Crystal  Symmetry  Case  Functional  Remark  Bulk modulus K [GPa]  experimental value
Zn2Si2P3Sb  C2  -  DFT-PBEsol  -  81  -
MoWAl2Co4  Amm2  -  MACE-MPA-0 (machine-learned potential)  -  187  -
Pb3AsClBr2  P4/mmm  -  DFT (LDA)  doubtful: differences from other cells or methods may come from unequal k-meshes, smearings or other settings  45  -
GaAl3P3As  R3m  using the GaAl3P3Sb cell parameters  DFT (LDA)  -  65  -
CsNa2As  R-3m  -  PBEsol+D3  -  14  -
MgRh6Cu  C2/m  -  PET-OMat-S (machine-learned potential)  -  195  -
Ba3In4O9  R32  -  SevenNet-l3i5 (machine-learned potential)  -  104  -
MnFe3Ge4  R3  -  PET-OMat-S (machine-learned potential)  -  124  -
TaNb2WSe8  Pmm2  -  rVV10  -  47  -
Co2Ag3Cu3  Amm2  -  MACE-MPA-0 (machine-learned potential)  -  115  -
ZrCo6P4  P-6m2  -  SevenNet-0 (machine-learned potential)  -  194  -
RhPdIn2  P4/mmm  P4/mmm starting geometry (form 1)  DFT-PBEsol  -  157  -
Nb4CuTe8  F-43m  -  DFT-PBEsol  -  70  -
cesium hexafluorostannate  Fm-3m  -  DFT-PBEsol  -  15  -
β-cristobalite-type germanium dioxide  I-42d  -  Hartree-Fock  -  31  GeO2 (rutile type, P42/mnm): bulk modulus = 265 GPa (K' fixed at 4, high-pressure X-ray diffraction)
GaAl3P3Bi  R3m  -  DFT (LDA)  -  75  -